r2SCAN on HSE06 geometries run on alpha-Al2O3 (space group R-3c), C on Al's site next to Zn on Al's site, charge -1, spin 1/2, about C1 symmetry, nucleus: O with 1 C at 1.40 Å and 3 Al at 1.97 to 2.12 Å, 1.4 Å from the atom with the most spin (remark: in a test radical the isotropic part was over 25% off the all-electron value) finished: isotropic ¹⁷O hyperfine constant A_iso = -23.6 MHz, axial component of the ¹⁷O hyperfine tensor, (A∥ − A_iso)/2 = -12.5 MHz
r2SCAN on HSE06 geometries run on monoclinic HfO2, pair made of a titanium atom occupying a hafnium lattice site and a sulfur atom occupying an oxygen lattice site, charge +1, spin 1/2, on the O site with 3 Hf at a mean 2.08 Å, about C1 symmetry, nucleus: O with 3 Hf at 2.12 to 2.24 Å and 1 Ti at 2.45 Å, 2.72 Å from the atom with the most spin (remark: this charge is never the stable one; in a test radical the isotropic part was over 25% off the all-electron value) finished: isotropic ¹⁷O hyperfine constant A_iso = -8.10 MHz, axial component of the ¹⁷O hyperfine tensor, (A∥ − A_iso)/2 = -4.82 MHz